First-principles data

Formula & Case & Theory & Remark & Result \\
\hline
Si0.5Ge0.5(100)-(2×1), with one H on each dimer atom & etch step (*Si)GeF3 + HF(g) + H2O(g) → *SiH + GeF4(g) + H2O(g) (HF breaking the last Ge-Si back bond, with H2O as the proton's relay; once the site has reacted with 2 HF), at the Ge that starts bonded to F at 1.73, F at 1.75, F at 1.75 and Si at 2.39 Å, whose 2.39 Å bond breaks, 1.22 nm² cell & r2SCAN+rVV10 & may include the relief of strain in an etched pit; one random arrangement of the alloy & zero-point energy correction to the reaction energy from separated reactants to separated products 0.00 eV \\
(101) surface of α-cristobalite SiO$_{2}$ with 4.9 Q³ silanols per nm² & reaction Ge-O-H* + ZnEt2 → Ge-O-ZnEt* + C2H6 (next cycle's ligand exchange; following O-H* + GeCl4 → O-GeCl3* + HCl and then O-GeCl3* + H2O → O-GeCl2(OH)* + HCl and then O-GeCl2(OH)* + H2O → O-GeCl(OH)2* + HCl and then O-GeCl(OH)2* + H2O → O-Ge(OH)3* + HCl; the grafted Ge is bonded to one O of the surface), 1.63 nm² cell & r2SCAN+rVV10 & other bonds change too & zero-point energy correction to the reaction energy (separated reactants to separated products) 0.02 eV \\
TeO$_{2}$ (amorphous) & reaction Te-O + HF → Te-F + H-O of one molecule with one Te-O bond, at one 1.91 Å bond picked as typical, with the attacked Te bonded to 3 O, and the leaving O to 2 Te at an angle of 131° to the bond & r2SCAN+rVV10 & a learned potential made the glass; the molecule splits at another bond first; the attacked bond doesn't fully break & ZPE correction to the reaction energy (from the gas-phase molecule and pristine glass) 0.09 eV \\
otherwise hydrogen-covered InN(0001) surface & reaction SiH3* + H* → SiH4(g) (recombinative desorption) at two neighbouring top atoms (In-SiH3 and In-H), H on three top atoms in four, 1.30 nm² cell & r2SCAN+rVV10 & - & zero-point energy correction to the reaction energy to the separated products 0.00 eV \\
amorphous Al3O3N & reaction Al-N + HCl → Al-Cl + H-N of one molecule with one Al-N bond, at one 1.97 Å bond picked as typical, with the attacked Al bonded to 3 O and 2 N, and the leaving N to 4 Al at angles of 88°, 98° and 124° to the bond & r2SCAN+rVV10 & a learned potential made the glass; other bonds change too; the molecule falls apart with no barrier & ZPE correction to the reaction energy (from the gas-phase molecule and pristine glass) 0.18 eV \\
ZnSnO$_{3}$ (amorphous) & reaction Sn-O + NH3 → Sn-NH2 + H-O of one molecule with one Sn-O bond, at one 1.96 Å bond picked for a low transition state, with the attacked Sn bonded to 5 O, and the leaving O to 1 Sn and 2 Zn at angles of 110° and 112° to the bond & r2SCAN+rVV10 & a learned potential made the glass; other bonds change too; the attacked bond doesn't fully break; includes a lasting rearrangement of the glass & ZPE correction to the reaction energy (from the gas-phase molecule and pristine glass) 0.13 eV \\
amorphous Y2O3 & reaction Y-O + HBr → Y-Br + H-O of one molecule with one Y-O bond, at one 2.45 Å bond picked as typical, with the attacked Y bonded to 7 O, and the leaving O to 4 Y at angles of 88°, 91° and 141° to the bond & r2SCAN+rVV10 & a learned potential made the glass; other bonds change too; the molecule falls apart with no barrier; the attacked bond doesn't fully break & ZPE correction to the reaction energy (from the gas-phase molecule and pristine glass) 0.17 eV \\